Computed values

DFT-PBEsol predicts that neutral antisite cobalt on the hafnium sublattice in HfCo$_{2}$ (Fd-3m, #227) (Hf-rich limit, 24-atom supercell) has an energy of formation of 1.75 eV.